DFT results

crystal  space group  functional  result
Fe3IrN  Pm-3m  DFT-PBEsol  volume 10.7 Å³ per atom
NbZr2N  No. 71  MACE-MPA-0 (machine-learned potential)  lowest optical phonon at the zone centre (negative if imaginary) 124.8 cm⁻¹